Task: estimate the r2SCAN result for Hg2In3 (space group I-43d).
Answer: ratio of the second-greatest to the greatest of the three principal plasma energies 1, share of sunlight that a flat surface absorbs 17 %, transmittance of daylight through a film 10 nm thick 20 %, plasmonic quality −ε1/ε2 at 633 nm 1.60, reflectance at 633 nm 83 % and contrast of the reflectance between polarisations at 633 nm 0 points

Q: What does r2SCAN give for Ag2ZrV5Te8 (space group P-1)?
A: The density is 6.50 g/cm³, the energy above competing phases is 51 meV/atom and the cohesive energy is 3.88 eV/atom.